{"compound": "O-vacancy defect near the interface of an amorphous Al₂O₃ film on amorphous InGaZn₄O₇", "system": "0.4 Å into the amorphous Al2O3 from interface 2, at a site bonded to 2 Al + 1 In, Fermi level at the VBM of amorphous InGaZn4O7, against O2 molecules", "method": "HISS", "remark": "one site in one model; a nearby site is lower; a lower state of another sort isn't counted; includes a wider rearrangement of the stack; not converged with the cell's size; an unsure charge correction; a lower structure may be missing; not checked against measurements", "E_form(q = +2) [eV]": -1.75}
{"compound": "antipolar orthorhombic (Pbca) HfO2 with Sr on 3.12% of the cation sites and compensating vacancies on 1.56% of the O sites", "system": "stress-free, one quasi-random Hf31SrO63 cell", "method": "r2SCAN+rVV10", "volume/cation [Å^3]": 33.21}
{"compound": "formation of SiH₃(NH₂) and Si(OH)(NH₂)₃ from Si(NH₂)₃(NHSiH₃) and H₂O in aqueous solution", "system": "undissociated molecules at 1 mol/L in pure water, no explicit solvent", "method": "LC-ωPBE-D3(BJ)/SMD//B3LYP-D4", "remark": "checked against only a few measurements", "ΔG of reaction (25 °C) [kJ mol⁻¹]": -35.9}
{"compound": "monoclinic hafnium oxide", "system": "defect pair of an oxygen interstitial and an interstitial hydrogen atom (Oᵢ–Hᵢ), charge -1, C1 symmetry, local vibrational mode: the 3rd highest of 3, a bend or wag of H across its bond to O", "method": "HSE06 at r2SCAN's lattice", "remark": "may lie within the host's longitudinal optical band", "harmonic wavenumber [cm^-1]": 886}
{"compound": "methylated amorphous SiO2 (a model of SiOCH), with 2.8 Si-CH3 and 1.4 OH per nm²", "system": "reaction O-H* + TaCl5 → O-TaCl4* + HCl at a full inhibitor layer of (dimethylamino)trimethylsilane (bound by SiMe3(NMe2) + H* → SiC3H9* + C2H7N; 0.7 per nm²), 1.45 nm² cell", "method": "r2SCAN+rVV10", "remark": "not checked against measurements; one patch of a glass that a learned potential made; the slab may have a lower form", "E_TS − E(separated reactants) [eV]": 1.47, "activation energy from the adsorbed state [eV]": 1.98, "shift of the transition-state energy by the inhibitor, inhibited less uninhibited surface, each at its best site [eV]": 1.81, "reaction energy from the separated reactants to the adsorbed products [eV]": -0.13, "reaction energy from the separated reactants to the separated products [eV]": 0.13}
{"compound": "isolated neutral Rb–Sr atom pair", "system": "lowest electronic state found, relative to the separate atoms", "method": "scalar-relativistic r2SCAN", "remark": "not checked against measurements", "pair interaction energy at an interatomic distance of 0.3 Å [eV]": 8915.0, "pair interaction energy at an interatomic distance of 0.35 Å [eV]": 5984.6, "pair interaction energy at an interatomic distance of 0.4 Å [eV]": 4159.7, "pair interaction energy at an interatomic distance of 0.45 Å [eV]": 3022.2, "pair interaction energy at an interatomic distance of 0.5 Å [eV]": 2232.6, "pair interaction energy at an interatomic distance of 0.6 Å [eV]": 1200.8}
{"compound": "CNCO adsorbed on the Co(0001) surface", "method": "RPBE//rev-vdW-DF2", "remark": "the same calculation in rev-vdW-DF2 missed its lab check", "formation energy relative to CH₄(g), NH₃(g), H₂O(g) and H₂(g) [eV]": 4.78}
{"compound": "amorphous In-Ga-Zn-O (In:Ga:Zn = 1:3:2)", "system": "In atom (bonded to 6 O at 2.09 to 2.41 Å), defect-free, quenched sample 3", "method": "LAK on r2SCAN geometries", "remark": "such values missed their lab check, which had only other elements; a learned potential made the glass; the sign means little, as η is near 1", "¹¹⁵In C_Q [MHz]": -84}
{"compound": "bare (110) surface of rutile SnO₂", "system": "surface O atom (bonded to 3 Sn; 2.6 Å below the surface's top heavy atom; one of 6 alike)", "method": "r2SCAN on r2SCAN+rVV10 geometries", "Q_Bader of O (ground state) [e]": -1.30, "final-state Bader charge of O, including the core-hole charge [e]": -0.81}
{"compound": "reaction CH3CH2CH3* → CH3CH2CH2* + H* on CsCl-type RuSi(110)", "method": "non-spin-polarized r2SCAN+rVV10//rev-vdW-DF2 in VASP", "remark": "the same calculation in rev-vdW-DF2 missed its lab check; these minima needn't be the lowest", "E_a,fwd (from the adjacent pre-TS minimum) [eV]": 1.041, "reverse activation energy relative to the adjacent product-side local minimum [eV]": 0.064}
{"compound": "interstitial C atom at the 48.9° asymmetric Σ51 grain boundary (1 -4 0)/(-10 -2 7) of bcc Mo", "system": "site ranked 24 of 123 from the most stable by a learned potential, 0.81 solute atoms per nm²", "method": "RPBE", "remark": "not checked against measurements", "segregation energy relative to the most stable bulk Mo site (negative = bound) [eV]": -1.68}
{"compound": "EtOH adsorbed on fluorinated bixbyite In2O3(111), with 3.4 bridging F per nm²", "system": "coverage 0.56 per nm², intact", "method": "r2SCAN+rVV10", "Q_Bader(adsorbate), net [e]": 0.06, "vacuum-level change caused by the adsorbate [eV]": -0.39}
{"compound": "Al(acac)I2 fragment (acac = acetylacetonate) on the Al/Rh-terminated RhAl(110) surface", "system": "acac: acetylacetonate", "method": "detailed balance with unit sticking on rev-vdW-DF2", "remark": "this method missed its lab check on binding energies; an adsorbate has partly split; some starts fell apart, so it may be short-lived", "log10 k_des (s⁻¹) at 200 °C": -14.2, "log10 k_des (s⁻¹) at 300 °C": -8.7, "log10 k_des (s⁻¹) at 400 °C": -4.8}
{"compound": "aqueous cleavage of the Si-N bond of SiF2-NH in the ring SiF2NH(SiH2NH)2 (a cluster model of silicon nitride) by F⁻", "system": "3 further explicit waters, etchant at 1 mol/L, associative path", "method": "LC-ωPBE-D3(BJ)/SMD//B3LYP-D4", "remark": "this method missed its lab check", "Gibbs free energy of association of the separated reactants into the reactant complex at 25 °C [kJ mol⁻¹]": 31.3, "relative Gibbs energy of TS1 (Si-O bond forming and H transfer, 25 °C, separated reactants taken as zero) [kJ mol⁻¹]": 76.5, "Gibbs free energy at 25 °C of adduct intermediate Int1 referenced to the infinitely separated reactants [kJ mol⁻¹]": 33.6, "Gibbs energy ΔG at 25 °C of transition state 2 (2 hydrogen transfers) referenced to infinitely separated reactants [kJ mol⁻¹]": 54.6, "ΔG(separated reactants → adduct Int2) at 25 °C [kJ mol⁻¹]": 8.2, "Gibbs energy ΔG of transition state 3 (silicon–fluorine bond formation) at 25 °C with respect to the reactants at infinite separation [kJ mol⁻¹]": 55.4}
{"compound": "[WO₂F₃(OH)]²⁻(aq) + HF(aq) ⇌ [WO₂F₄]²⁻(aq) + H₂O", "method": "PBE0-D3(BJ)/SMD//B3LYP-D4 with no outer waters", "remark": "not checked against measurements, and ωB97M-V/SMD's mean absolute error on binding constants is 8.1 log units", "log10 equilibrium constant (25 °C)": 7.8}
{"compound": "amorphous In-Ga-Zn-O (In:Ga:Zn = 3:1:1)", "system": "In atom (bonded to 6 O at 2.12 to 2.35 Å), defect-free, quenched sample 2", "method": "HSE06 on r2SCAN geometries", "remark": "such values missed their lab check, which had only other elements; a learned potential made the glass", "¹¹⁵In C_Q [MHz]": 174}
{"compound": "isolated neutral O–Hg atom pair", "system": "lowest electronic state found, relative to the separate atoms", "method": "scalar-relativistic MP2", "remark": "not checked against measurements", "pair interaction energy at an interatomic distance of 0.5 Å [eV]": 990.5, "pair interaction energy at an interatomic distance of 0.6 Å [eV]": 545.3, "pair interaction energy at an interatomic distance of 0.7 Å [eV]": 311.8, "pair interaction energy at an interatomic distance of 0.8 Å [eV]": 184.8, "pair interaction energy at an interatomic distance of 0.9 Å [eV]": 111.9, "pair interaction energy at an interatomic distance of 1 Å [eV]": 67.97}
{"compound": "ferroelectric lithium tantalate", "space_group": "#161", "system": "antimony substituting for tantalum (SbTa)", "method": "G0W0 from r2SCAN + r2SCAN relaxation energies", "remark": "the host's gap is unsure; not converged with the cell's size; not checked against measurements", "(−2/0) CTL above the VBM [eV]": 4.70}
{"compound": "In-Ga-O in the amorphous phase (In:Ga at. ratio 3:1)", "system": "In atom (neighbours O at 2.17, 2.20, 2.24, 2.26, 2.27 and 2.33 Å; nearest metal Ga at 2.94 Å; 1.98 Å from the defect) at an O vacancy (charge +2; the missing O was bonded to 4 In; nearest metals In at 2.0 Å, In at 2.2 Å, In at 2.3 Å, In at 3.0 Å and Ga at 3.2 Å)", "method": "LAK on r2SCAN geometries", "remark": "such values missed their lab check, which had only other elements; a learned potential made the glass; the sign means little, as η is near 1", "¹¹⁵In C_Q [MHz]": -91, "quadrupolar asymmetry parameter η_Q": 0.98}
{"compound": "silver", "space_group": "#225", "system": "Sb substituting for Ag at the (111) coherent twin boundary", "method": "r2SCAN (VASP)", "remark": "this method missed its lab check", "change in fault energy per 1% of sites, estimated for a dilute random solid solution [mJ/m²]": -1.4}
{"compound": "tetragonal Hf₀.₅Zr₀.₅O₂:Ti (P42/nmc, Ti at 6.25% of cations)", "system": "clamped to the polar phase's (001) plane at +1% biaxial strain, in its own lowest orientation, one quasi-random Hf15Zr15Ti2O64 cell", "method": "DFT (LDA)", "remark": "not checked against measurements; the tetragonal cell is distorted, and is tetragonal only on average", "mean optical dielectric constant": 5.37}
{"compound": "gas-phase dissociative ionization e⁻ + BMe2Et → BMe2⁺ + C2H5 + 2 e⁻", "method": "B2GP-PLYP-D3(BJ)//ωB97X-D3(BJ)", "remark": "not checked against measurements", "thermochemical onset at 0 K [eV]": 10.15}
{"compound": "LuNi intermetallic", "space_group": "#62", "system": "r2SCAN structure, axes b < c < a", "method": "DFT-r2SCAN", "Sharvin conductance per unit area through the (111) plane [×10¹⁵ S/m²]": 0.574}
{"compound": "alpha-Al2O3", "space_group": "R-3c", "system": "Si on Al's site next to a vacancy of O, charge 0, spin 1/2, about C1 symmetry, nucleus: O with 3 Al at 1.81 to 1.90 Å, 2.2 Å from the atom with the most spin", "method": "r2SCAN on HSE06 geometries", "remark": "this charge is never the stable one; in a test radical the isotropic part was over 25% off the all-electron value", "a_iso(¹⁷O) [MHz]": -51.2, "b(¹⁷O) in A∥ = a + 2b [MHz]": -6.80}